DFT results

According to r2SCAN+U, with Eu²⁺ and U = 5 eV, Eu3(BO3)2 (space group R-3m) has an electronic band gap from Hubbard-corrected r2SCAN with 4f states included of 0.98 eV.
At the GGA-PBE level, Os₃WTi₂Si₃ (space group #8) shows a ΔEf of -0.6 eV atom⁻¹.